{"formula": "TiMgO3", "sg": "P4mm", "case": "on the lattice of MgHfO3", "experiment": "unstrained TiMgO3 (geikielite, R-3): band gap 3.7 eV", "xc": "GW (G0W0 from PBE)", "calculated smallest direct gap [eV]": 5.415}
{"formula": "Ag2InGaO4", "sg": "P-31m", "xc": "M06-HF", "calculated VBM–CBM gap [eV]": 9.6}
{"formula": "AuCsBr2", "sg": "P4/nmm", "xc": "DFT (r2SCAN)", "wavenumber of the lowest-lying optical phonon at the Brillouin zone centre (negative if imaginary) [1/cm]": -36.34}
{"formula": "CdSn2O2I2", "sg": "C2/m", "case": "on the lattice of CdSn2O2Br2", "xc": "hybrid DFT (HSE06)", "calculated smallest direct gap [eV]": 2.262}
{"formula": "FeCaC", "sg": "P4/nmm", "xc": "PET-OMat-S (machine-learned potential)", "bulk elastic modulus [GPa]": 44}
{"formula": "GeSi7", "sg": "R-3m", "case": "+2.4% biaxial strain in the (0001) plane", "xc": "SevenNet-l3i5 (machine-learned potential)", "strain energy [meV atom⁻¹]": 9.223, "average in-plane stress (tensile positive) [GPa]": 2.528}
{"formula": "Ag2SrGeO4", "sg": "I222", "xc": "mBEEF", "lowest photon energy hν with α ≥ 10 μm⁻¹ [eV]": 3.259, "R(589 nm) [%]": 14.05, "RI at 589 nm": 2.191, "absorption index k at 589 nm": 0.119, "RI at 193 nm": 1.687, "absorption index k at 193 nm": 0.847}
{"formula": "Pt5CrP", "sg": "P4/mmm", "case": "spins 120° spiral", "xc": "AM05", "magnetic moment [Bohr magnetons per atom]": 0.0}
{"formula": "C6H9N3S2", "sg": "P21", "xc": "HSE06+D3(BJ)", "electron effective mass [m₀]": 1.69}
{"formula": "rutile MgF2", "sg": "P42/mnm", "experiment": "refractive index 1.38 (approximate)", "xc": "G0W0+BSE", "exciton binding energy (lowest direct state) [eV]": 1.646, "first bright exciton energy EX [eV]": 10.12, "n(589 nm) with excitonic effects": 1.382}
{"formula": "RbIn3I4", "sg": "Cmmm", "xc": "DFT (PBEsol)", "wavenumber of the lowest-lying optical phonon at the Brillouin zone centre (negative if imaginary) [1/cm]": 12.05}
{"formula": "TiW2Mn", "sg": "P4/nmm", "case": "+2.4% biaxial strain in the (001) plane", "xc": "DFT (PBEsol)", "R(589 nm) [%]": 60.43, "RI at 589 nm": 4.194, "RI at 193 nm": 0.989, "absorption index k at 193 nm": 2.980}
{"formula": "Pt4Pd2Co", "sg": "R3m", "xc": "DFT (PBEsol)", "calculated density [g/cc]": 17.41, "average distance from each atom to its closest neighbor [Å]": 2.658, "a-axis lattice constant [Å]": 2.723, "lattice constant c [Å]": 46.87, "Pt-site bond length averaged over the 12 nearest neighbours [Å]": 2.748}
{"formula": "WLu6O12", "sg": "R-3", "xc": "HSE06+BSE", "remark": "doubtful", "exciton binding energy (lowest direct state) [eV]": 0.980, "first bright exciton energy EX [eV]": 3.910, "n(589 nm) with excitonic effects": 2.095}
{"formula": "Nb3TaAsP3", "sg": "Cm", "case": "-3% biaxial strain in the (001) plane", "xc": "DFT (PBEsol)", "cell volume per atom [Å³/atom]": 15}
{"formula": "C8H6Se2", "sg": "P21/c", "xc": "rVV10", "wavenumber of the lowest-lying optical phonon at the Brillouin zone centre (negative if imaginary) [1/cm]": 31.86}
{"formula": "Cd2SnPb3Te6", "sg": "P-3m1", "case": "P-3m1 order with 0% unlike pairs", "xc": "DFT (r2SCAN)", "total energy with respect to the P3m1-ordered phase [meV atom⁻¹]": -0.361}
{"formula": "TaFePb2O6", "sg": "P4/mmm", "case": "-2.4% biaxial strain in the (110) plane", "xc": "DFT (PBEsol)", "remark": "not the ground state; doubtful", "strain energy [meV atom⁻¹]": 10.52, "average in-plane stress (tensile positive) [GPa]": -4.849}
{"formula": "Ba3GeS4", "sg": "P4/mmm", "xc": "DFT-LDA", "remark": "doubtful: it includes the strain energy of another functional's geometry", "formation energy [eV atom⁻¹]": -1.6}
{"formula": "Pb2HFBr2", "sg": "P-4m2", "xc": "hybrid DFT (HSE06)", "calculated smallest direct gap [eV]": 3.398, "hole eff. mass (directional harmonic avg.) [m₀]": 0.581}
{"formula": "Mg4RbSb3", "sg": "P4/mmm", "case": "+1% uniaxial strain along [001]", "xc": "hybrid DFT (HSE06)", "⟨ε⊥⟩ [%]": -0.114}
{"formula": "Ga6N3P2As", "sg": "Pmm2", "xc": "MACE-MPA-0 (machine-learned potential)", "bulk elastic modulus [GPa]": 81}
{"formula": "PbCsI3", "sg": "Cmcm", "case": "+1.6% biaxial strain in the (001) plane", "xc": "hybrid DFT (HSE06)", "calculated smallest direct gap [eV]": 3.113, "median of the energy distribution of optical transitions [eV]": 5.475}
{"formula": "Ni5PdTe6Se2", "sg": "R3m", "case": "at 1.5 GPa", "xc": "DFT (r2SCAN)", "electronic density of states near the Fermi level (within about 0.4 eV) [states/eV per atom]": 0.575}